Calculated properties

an extra Co atom in phosphosilicate glass with one P to eight Si, charge 0, mean over cells by HSE06 on r2SCAN geometries (remark: not checked against measurements; the glass is a bond-switching model; a lower path may be missing) -> barrier to diffuse 10 Å from its lowest-energy site 2.55 eV
extra iridium atom in amorphous hydrogenated silicon carbide (a-SiC:H) with H content of 42%, charge state 0, averaged over cells by DFT-r2SCAN (remark: not checked against measurements; the glass is a bond-switching model; a lower path may be missing; charge or spin leaves the guest in some cells) -> barrier to diffuse 10 Å from its lowest-energy site 4.00 eV
added Au atom in a-Si2N2O, charge state 0, averaged over cells by HSE06 on r2SCAN geometries (remark: not checked against measurements; a learned potential made the glass; charge or spin leaves the guest in some cells; a lower path may be missing) -> barrier to diffuse 10 Å from its lowest-energy site 2.30 eV
added Ti atom in a-HfSiO4, charge state 0, averaged over cells by HSE06 on r2SCAN geometries (remark: not checked against measurements; a learned potential made the glass; charge or spin leaves the guest in some cells) -> barrier to diffuse 10 Å from its lowest-energy site 2.23 eV
added Rh atom in a-Ta3N5, charge state +1, averaged over cells by HSE06 on r2SCAN geometries (remark: not checked against measurements; a learned potential made the glass) -> barrier to diffuse 10 Å from its lowest-energy site 2.77 eV
added La atom in a-Si4O5N2, charge state +1, averaged over cells by r2SCAN+rVV10 on r2SCAN geometries (remark: not checked against measurements; a learned potential made the glass; a lower path may be missing) -> barrier to diffuse 10 Å from its lowest-energy site 4.12 eV
an extra Mg atom in amorphous SiOCN with 11% H, charge 0, mean over cells by PBEsol on r2SCAN geometries (remark: not checked against measurements; the glass is a bond-switching model; a lower path may be missing) -> barrier to diffuse 10 Å from its lowest-energy site 2.14 eV
Co interstitial defect in hydrogenated amorphous silicon nitride with excess Si (SiN:H, 13 at.% H), charge state 0, averaged over cells by DFT-r2SCAN (remark: not checked against measurements; the glass is a bond-switching model; charge or spin leaves the guest in some cells; an electronic state is unsure; a lower path may be missing) -> barrier to diffuse 10 Å from its lowest-energy site 2.46 eV
extra beryllium atom in fluorosilicate glass (SiOF) with F content of 7%, charge state 0, averaged over cells by r2SCAN+rVV10 on r2SCAN geometries (remark: not checked against measurements; the glass is a bond-switching model; charge or spin leaves the guest in some cells; a lower path may be missing) -> barrier to diffuse 10 Å from its lowest-energy site 3.59 eV
extra Ni atom in OSG (SiCOH) in which one quarter of the bridges are CH2, charge state +1, averaged over cells by DD-PBE0 on r2SCAN geometries (remark: not checked against measurements; the glass is a bond-switching model; an electronic state is unsure) -> barrier to diffuse 10 Å from its lowest-energy site 0.91 eV